Calculated properties

With DFT-r2SCAN, we obtain for the cubic perovskite CsF₃Hg (100) surface (outermost layer half a layer of CsF, subsurface HgF₂, from the bulk band edges) an ionization potential of 5.43 eV.